Simulation summary

| Crystal | Symmetry | System | Theory | Remark | Initial-state Si 2p binding-energy shift from the perfect crystal (mean over 2 atoms 4.0 Å from the defect's centre) [eV] | Initial-state Si 2p binding-energy shift from the perfect crystal (one atom 4.3 Å from the defect's centre, the lower in value of 2 sorts there) [eV] | Initial-state Si 2p binding-energy shift from the perfect crystal (one atom 4.3 Å from the defect's centre, the higher in value of 2 sorts there) [eV] | Initial-state Si 2p binding-energy shift from the perfect crystal (one atom 5.6 Å from the defect's centre) [eV] |
|---|---|---|---|---|---|---|---|---|
| diamond cubic Si | Fd-3m | N on Si's site next to interstitial Ni, charge +1 | r²SCAN | such values missed their lab check; one k-point can split like atoms by about 0.3 eV; the frozen core may make Si's shifts 10 to 20% too large | 0.34 | 0.19 | 0.35 | 0.49 |